crystal, symmetry, theory, result
CaMgSe2, R-3m, r2SCAN meta-GGA, absolute value of the nuclear quadrupole coupling constant of magnesium 0.689 MHz; highest pure quadrupole resonance frequency of magnesium 0.207 MHz; selenium electric field gradient (Vzz) -1.18 ×10²¹ V/m²; asymmetry parameter η of the Se EFG tensor 0.00
BaCuGe, Pnma, r2SCAN meta-GGA, absolute value of the nuclear quadrupole coupling constant of copper 14.3 MHz; highest pure quadrupole resonance frequency of copper 8.24 MHz; germanium electric field gradient (Vzz) 2.95 ×10²¹ V/m²; asymmetry parameter η of the Ge EFG tensor 0.49; absolute value of the nuclear quadrupole coupling constant of germanium 14.0 MHz; highest pure quadrupole resonance frequency of germanium 2.28 MHz